At the GGA-PBEsol level, diffusion of the B interstitial or interstitialcy along the Σ19 (331)[1-10] symmetric tilt grain boundary in diamond-cubic Si (Q = 0) (remark: not checked against measurements) shows a defect segregation energy E_seg, referenced to the same defect in bulk silicon (negative if bound) of -0.54 eV.